Rb4PoO (No. 63)
functional: r2SCAN+rVV10
mean Bader basin volume (Rb): 31.0 Å³
mean Bader basin volume (Po): 70.7 Å³
mean Bader basin volume (O): 21.6 Å³

Ca3ZnAl3Si2 (No. 189)
functional: DFT (r2SCAN)
mean Bader basin volume (Ca): 13.6 Å³
mean Bader basin volume (Zn): 24.6 Å³
mean Bader basin volume (Al): 17.1 Å³
mean Bader basin volume (Si): 33.4 Å³

Cs2HgI (No. 63)
functional: r2SCAN+rVV10
mean Bader basin volume (Cs): 46.1 Å³
mean Bader basin volume (Hg): 51.1 Å³
mean Bader basin volume (I): 63.3 Å³

copper aluminate (CuAl2O4) (No. 1)
functional: r2SCAN+U
mean Bader basin volume (Cu): 9.6 Å³
mean Bader basin volume (Al): 3.3 Å³
mean Bader basin volume (O): 12.4 Å³

Ca2CuRhN2 (No. 47)
functional: DFT (r2SCAN)
mean Bader basin volume (Ca): 12.8 Å³
mean Bader basin volume (Cu): 17.7 Å³
mean Bader basin volume (Rh): 23.5 Å³
mean Bader basin volume (N): 14.0 Å³

NaCo(SO4)2 (No. 12)
functional: r2SCAN+U
mean Bader basin volume (Na): 8.9 Å³
mean Bader basin volume (Co): 7.6 Å³
mean Bader basin volume (S): 3.5 Å³
mean Bader basin volume (O): 15.0 Å³

W2P3 (No. 12)
functional: DFT (r2SCAN)
mean Bader basin volume (W): 13.7 Å³
mean Bader basin volume (P): 16.8 Å³

Cu5Te2Se2 (C2/m)
functional: DFT (r2SCAN)
mean Bader basin volume (Cu): 13.8 Å³
mean Bader basin volume (Te): 31.6 Å³
mean Bader basin volume (Se): 25.2 Å³

Ti(SeO3)2 (R3)
functional: r2SCAN+rVV10
mean Bader basin volume (Ti): 7.0 Å³
mean Bader basin volume (Se): 15.5 Å³
mean Bader basin volume (O): 14.5 Å³

Mn3Pt12Si (P4/mmm)
functional: DFT (r2SCAN)
mean Bader basin volume (Mn): 9.6 Å³
mean Bader basin volume (Pt): 16.5 Å³
mean Bader basin volume (Si): 10.4 Å³

K7N12Cl (R-3)
functional: DFT (r2SCAN)
mean Bader basin volume (K): 20.9 Å³
mean Bader basin volume (N): 19.8 Å³
mean Bader basin volume (Cl): 36.2 Å³

La2HgO4 (No. 12)
functional: DFT (r2SCAN)
mean Bader basin volume (La): 18.8 Å³
mean Bader basin volume (Hg): 25.8 Å³
mean Bader basin volume (O): 15.1 Å³